Calculated properties

InGaZnO4 (indium gallium zinc oxide) (#10), defect pair of In-site W and a vacant In site, Ga and Zn ordered in rows, charge +1, spin 1/2, on the In site with 6 O at a mean 2.19 Å and the In site with 6 O at a mean 2.19 Å, about C1 symmetry, nucleus: In with 6 O at 2.13 to 2.24 Å, 5.06 Å from the atom with the most spin by r2SCAN on HSE06 geometries -> ¹¹⁵In nuclear quadrupole coupling constant 152 MHz, ∫(ρ↑ − ρ↓) dV over the atom's Voronoi cell 0.000 electrons